Computed values

Formula, System, Theory, Remark, Vertical level above valence band (charge +1 to 0) [eV], Vertical level below conduction band (charge +1 to 0) [eV], Vertical level above valence band (charge 0 to +1) [eV], Vertical level below conduction band (charge 0 to +1) [eV], Vertical level above valence band (charge 0 to -1) [eV], Vertical level below conduction band (charge 0 to -1) [eV]
"amorphous aluminum-hafnium-oxygen (25 at.% Al, 12.5 at.% Hf and 62.5 at.% O)", "rhodium replacing aluminum (Rh_Al), site-averaged", hybrid DFT (HSE06), this method missed its lab check; a learned potential made the glass, 2.69, 3.04, 0.26, 5.47, 4.57, 1.16